DFT results

Within RPBE//r²SCAN+rVV10, the etch reaction GaF3(s) + Hhfac(g) → GaF2(hfac)(g) + HF(g) of bulk solid GaF3 (R-3c) (remark: only r2SCAN+rVV10 has a lab check's verdict) is found to have an overall ΔE per removed atom of 0.64 eV.

The reaction Al* + 3 F* + 3 CH4(g) → Al vacancy + Al(CH3)3(g) + 3 HF(g) at a top Al atom (originally bonded to 2 O and 2 F) on F-covered amorphous Al2O3 (7.2 F atoms/nm²) (1.11 nm² cell) was studied in HSE06-D3(BJ)//r²SCAN+rVV10 (remark: r2SCAN+rVV10 missed its lab check on which materials etch; one patch of a glass that a learned potential made; the surface is metastable, as it has a lower form), where its overall ΔE per removed atom equals 8.79 eV.